Ta8Al in I4/mmm, no. 139, (001) plane strained biaxially by +0.5%
functional: PET-OMAD-S (machine-learned potential)
lowest optical phonon at the zone centre (negative if imaginary): 52.57 cm⁻¹

La2Al2Se3S in Cm, no. 8
functional: WC+SOC
theoretical band gap: 0.2 eV

ScV3B8 in P6/mmm, no. 191
functional: DFT (PBEsol)
elastic constant C33: 477.6 GPa
elastic constant C44: 250.5 GPa
Poisson's ratio (Hill average): 0.143
longitudinal speed of sound in a polycrystal: 11.21 km/s
transverse speed of sound in a polycrystal: 7.232 km/s
elastic Debye temperature: 1176 K

Hf2Zr4Ni5Ru in I4mm, no. 107
functional: SevenNet-l3i5 (machine-learned potential)
remark: doubtful: the cell and its end members may not have kept one structure
energy of mixing from HfZr2Ru3 and HfZr2Ni3 in the P4/mmm structure: 6.201 meV/atom

CrNi2 in Immm, no. 71, using the MoNi2 cell parameters
functional: DFT-LDA
density of states within about 0.2 eV of the Fermi level: 1.100 states/eV per atom
mean Fermi velocity: 2.457 10⁵ m/s

Cu2Ge2STe3 in R3m
functional: DFT (PBEsol)
volume: 21 Å³ per atom

NaAg3ZrTe4 in P-43m, no. 215
functional: MACE-MPA-0+D3(BJ) (machine-learned potential)
bulk modulus: 30 GPa

BaAg2SiSe2S2 in Fmm2, no. 42
functional: DFT (PBEsol)
theoretical band gap: 0.5 eV

ordered AgBr0.2I0.8 in I4/mmm, no. 139, (110) plane strained biaxially by +2%
functional: CHGNet 0.3.0+D3(BJ) (machine-learned potential)
energy relative to the unstrained cell: 2.335 meV/atom
mean in-plane stress, positive in tension: 0.638 GPa

HfV2N3 in P-6m2
functional: r2SCAN meta-GGA
density of states within about 0.4 eV of the Fermi level: 0.393 states/eV per atom

Ba2HfPtO6 in Fm-3m, no. 225
functional: DFT (PBEsol)
bulk modulus: 182 GPa

Li2GeS3 in Imm2, no. 44
functional: r2SCAN meta-GGA
remark: without LO-TO splitting
highest zone-center phonon frequency: 437 cm⁻¹

Ag2HgGeTe2S2 in C2, no. 5
functional: vdW-DF
remark: doubtful: the gap is so narrow that the bands may be crossed or inverted
theoretical band gap: 0.1 eV

Cd2Zn4SeS5 in P1
functional: DFT (PBEsol)
static dielectric constant: 10

MgScInGa in Pmmm, no. 47
functional: HSE06 hybrid DFT
bulk modulus: 67 GPa

TiAlH6 in R-3, no. 148
functional: DFT (PBEsol)
formation energy: 0.1 eV per atom

InAlPSb in Cm, no. 8
functional: PET-OMAD-S (machine-learned potential)
volume: 27 Å³ per atom

DyCoSi in P4/nmm, no. 129
functional: r2SCAN meta-GGA
formation energy: -0.7 eV per atom

Mg6SO3Se2 in P1, no. 1, (100) plane strained biaxially by +2%
functional: DD-RSH-CAM
theoretical smallest direct gap: 3.496 eV

CuVN2 in R-3m, no. 166
functional: BLYP
density of states within about 0.2 eV of the Fermi level: 0.433 states/eV per atom
mean Fermi velocity: 2.181 10⁵ m/s

PtGe4S2Se3 in R3m, no. 160
functional: r2SCAN meta-GGA
lowest optical phonon at the zone centre (negative if imaginary): -80.44 cm⁻¹

Au3InSb2 in I4/mmm, no. 139
functional: DFT (PBEsol)
density of states within about 0.2 eV of the Fermi level: 0.424 states/eV per atom

HfRh6Ga in P4/mmm
functional: HSE06 hybrid DFT
remark: doubtful: it includes the strain energy of another functional's geometry
formation energy: -0.7 eV per atom

YSc3Zn4 in P4/mmm, no. 123
functional: AM05
density of states within about 0.2 eV of the Fermi level: 1.009 states/eV per atom

InHCl in Immm
functional: r2SCAN meta-GGA
remark: doubtful: it relaxed to a cell whose proportions differ from the given one's by over 8%
lowest optical phonon at the zone centre (negative if imaginary): -95.58 cm⁻¹
mean electronic relative permittivity: 2.976
long-wavelength refractive index (mean over directions): 1.725

BaClBr in P4/nmm, no. 129
functional: r2SCAN meta-GGA
lattice constant a: 5.331 Å
lattice constant c: 7.525 Å
density: 3.924 g/cm³
mean distance to the nearest neighbour: 3.244 Å
mean distance from Ba to its 8 nearest neighbours: 3.264 Å
measured: BaClBr (Pnma): density = 4.5 g/cm³ (Eu-doped)

GeC in P63mc, no. 186, using the SiC cell parameters
functional: DFT (PBEsol)
theoretical band gap: 2.2 eV

BSe in P63/mmc, no. 194
functional: rev-vdW-DF2
density of states within about 0.2 eV of the Fermi level: 0.194 states/eV per atom
mean Fermi velocity: 10.46 10⁵ m/s
energy relative to the R-3m structure: 1160 meV/atom

PdAgNiSn2 in P3m1
functional: RPA@r2SCAN
formation energy: -0.2 eV per atom

pyrite-type PtN2, -0.75% strain applied along the [001] axis
functional: MACE-MPA-0 (machine-learned potential)
energy relative to the unstrained cell: 0.756 meV/atom
uniaxial stress, positive in tension: -3.348 GPa

ordered PtGe0.5Si0.5 in Cm, no. 8, using the Sn2GeSi cell parameters
functional: mBEEF
remark: doubtful: the cell isn't fully relaxed
density of states within about 0.2 eV of the Fermi level: 0.388 states/eV per atom
mean Fermi velocity: 7.095 10⁵ m/s

Rb2K2BeAsP in R3m, no. 160
functional: DFT-LDA
volume: 33 Å³ per atom